Calculations on Sb-site As (site 1 of 4) in AlGa3Sb4 (P3m1) (substituted fraction x = 1/16) with DFT-r2SCAN yield an a-axis lattice constant of 4.316 Å, a c lattice constant of 14.22 Å, an average bond length at the dopant site (4 nearest neighbors) of 2.530 Å and a lattice volume change on a per-atom basis of -1.369 %. Calculations on Ga-site Ge in chalcopyrite GaAgSe2 (substituted fraction x = 1/8) with DFT-PBEsol yield an a-axis lattice constant of 5.928 Å, a c lattice constant of 11.18 Å, an average bond length at the dopant site (4 nearest neighbors) of 2.523 Å and a lattice volume change on a per-atom basis of 0.980 %. Calculations on Fe-site Co in Fe2BaS4 (P63) (substituted fraction x = 1/8) with DFT-PBEsol yield an a-axis lattice constant of 5.952 Å, a c lattice constant of 10.96 Å, an average bond length at the dopant site (4 nearest neighbors) of 2.124 Å and a lattice volume change on a per-atom basis of -0.942 %. Calculations on PdNiGeSi (Pmm2) with DFT-PBEsol yield an a-axis lattice constant of 3.238 Å, a cell length b of 3.338 Å and a c lattice constant of 4.963 Å. Calculations on MoTiS4 (Pm) with PBE+D3(BJ) yield an a-axis lattice constant of 5.634 Å, a cell length b of 3.200 Å, a c lattice constant of 6.055 Å, a mass density of 4.346 g cm⁻³, a mean nearest-neighbour distance of 2.398 Å and a conventional unit cell angle β of 107.8 deg. With DFT-PBEsol, we obtain for Ti-site Zr in NiCo2TiSi5 (Imm2) (substituted fraction x = 1/4) an a-axis lattice constant of 3.798 Å, a cell length b of 11.55 Å, a c lattice constant of 5.487 Å, an average bond length at the dopant site (10 nearest neighbors) of 2.645 Å and a lattice volume change on a per-atom basis of 1.478 %. Calculations on La-site Ca (next to 8 La, 2 Pb and 2 Sn) in SnPbLa6 (P4/mmm) (8.33% Ca-doped) with DFT-PBE yield an a-axis lattice constant of 5.073 Å, a c lattice constant of 10.15 Å, an average bond length at the dopant site (12 nearest neighbors) of 3.593 Å and a lattice volume change on a per-atom basis of -0.121 %. Calculations on P substituting for C in In2CTe (R3m) (1 in 7) with DFT-PBE yield an a-axis lattice constant of 4.078 Å and an average bond length at the dopant site (4 nearest neighbors) of 2.670 Å.